We ran ωB97M-V//ωB97X-D3(BJ) on the gas-phase dissociation Ir(thd)(CO)⁺ → Ir(thd) + CO⁺ (thd: 2,2,6,6-tetramethyl-3,5-heptanedionato) (remark: not checked against measurements) and found that its energy change on dissociation at 0 K is 9.94 eV. When a 3-atom Au cluster on bare cubic TaN(100), distorted (lowest form found, unreacted with the surface) is calculated with PBEsol (remark: the same calculation in r2SCAN+rVV10 missed its lab check; a soft, vacancy-free slab, unlike the real crystal), the average adatom–adatom binding energy per atom of the cluster, isolated-adatom reference (positive = attractive) is 0.23 eV, the ΔE for detaching one adatom to infinite separation on the surface is 0.38 eV, the energy per atom relative to the bulk metal is 0.43 eV and the E_bind per atom, free-atom reference (positive = stable) is 3.30 eV. We ran RPBE//r2SCAN+rVV10 on the removal of one surface atom as CuBr(g) on Br/Cu(110) with 2.8 Br atoms nm⁻² adsorbed on the originally clean surface (0.72 nm^2 surface supercell) (remark: not checked against measurements; an upper bound) and found that its minimum removal energy over the sites sampled, any ligands coming from the surface is 2.76 eV. When an In atom (bonded to 6 O; 2.21 Å from the defect) at an O vacancy (charge +2; the missing O was bonded to 4 In; nearest metals In at 2.2 Å, In at 2.5 Å, In at 2.6 Å, In at 2.6 Å and Zn at 2.9 Å) in amorphous In-Zn oxide (In:Zn = 1:3) is calculated with HSE06 on r2SCAN geometries (remark: such values missed their lab check, which had only other elements; a learned potential made the glass), the nuclear quadrupole interaction constant C_Q(¹¹⁵In) is 335 MHz. We ran ωB97X-D3(BJ) on gaseous ScCl2(SMe) (name: dichloro(methanethiolato)scandium) and found that its shortest central atom–ligand distance d(Sc–Cl) is 2.278 Å, its longest Sc–Cl distance from the central atom to a ligand is 2.291 Å, its d(Sc–S) is 2.335 Å, its ∠Cl–Sc–Cl is 124 °, its minimum Cl-Sc-S angle is 116 ° and its maximum bond angle θ(Cl-Sc-S) is 120 °. We ran PBE0-D3(BJ)//ωB97X-D3(BJ) on the gas-phase dissociative electron attachment e⁻ + Ir(MeCp)2 → Ir(MeCp)⁻ + MeCp (remark: not checked against measurements) and found that its minimum energy thermochemically required for the reaction at 0 K is 3.52 eV. We ran r2SCAN+rVV10 on the reaction O-SiMe(OMe)2* + H2O → O-SiMe(OH)(OMe)* + MeOH (co-reactant's ligand exchange; following O-H* + SiMe(OMe)3 → O-SiMe(OMe)2* + MeOH; the grafted Si is bonded to one O of the surface) on amorphous SiO2 with 4.1 OH/nm² (periodic surface cell, 1.45 nm²) (remark: this method missed its lab check on barriers; one patch of a glass that a learned potential made) and found that its forward reaction barrier from the adsorbed state is 1.07 eV, its apparent barrier referenced to separated reactants is 0.52 eV and its reverse barrier from the adsorbed products is 0.80 eV. When the reaction N-H* + MoF6 → N-MoF5* + HF (first ligand exchange) on β-Si3N4 (0001) surface with NH2 and NH densities of 6.0 and 6.0 nm⁻², respectively (periodic surface cell, 1.50 nm²) is calculated with rev-vdW-DF2//r2SCAN+rVV10 (remark: r2SCAN+rVV10 missed its lab check on barriers; a lower path may exist; other bonds change too), the reverse barrier from the adsorbed products is 0.99 eV. We ran HSE06 on r2SCAN+rVV10 geometries on V- and N-doped o-Hf0.5Zr0.5O2 (Pca2₁), V on 6.25% of cation sites and N on 3.12% of anion sites (zero external stress, single Hf15Zr15V2O62N2 SQS cell, concerted ferroelectric switching via tetragonal geometry) and found that its calculated energy band gap (at the transition state) is 3.51 eV. When a substitutional sodium impurity at the gallium site (NaGa) in gallium phosphide (charge state -2) is calculated with r2SCAN, the isotropic on-site force constant of Na is 5.9 eV/Å². When the manganese–boron complex (Mn_{i}–B_{Si}) in silicon (charge 0, spin 2, about Cs symmetry, nucleus: Mn with 1 B at 2.25 Å and 9 Si at 2.41 to 2.81 Å, part of the defect and with the most spin) is calculated with r2SCAN on HSE06 geometries, the net spin within the atom's Voronoi cell is 3.459 electrons. We ran B3LYP-D4/C-PCM on the first transition state in the aqueous cleavage of the Ge-S bond of Ge(OH)3-SGeH3 (a cluster model of sulfur-passivated germanium) by HF (3 further explicit waters, etchant at 1 mol/L, associative path; at this point: Ge-F forms) and found that its Ge(central)–S(leaving) bond length is 2.197 Å, its unsigned wavenumber of the imaginary mode is 108 cm-1, its forming Ge–F bond distance is 2.524 Å and its entering group–reaction centre–leaving group angle is 80 °.